bare GaN(10-10), surface Ga atom (bonded to 3 N, and to Mo of the adsorbate; level with the adsorbate-free surface's top heavy atom) beside intact adsorbed Mo(CO)6, coverage 1.01 per nm² by r²SCAN on r²SCAN+rVV10 geometries → Bader charge of Ga (ground state) 1.48 e, Bader charge of Ga (with the core hole, counting its charge) 1.60 e